DFT-r2SCAN run on Zr₃Cu₂Zn₄ (space group I4₁/amd, No. 141) finished: V/N = 16.1 Å³ per atom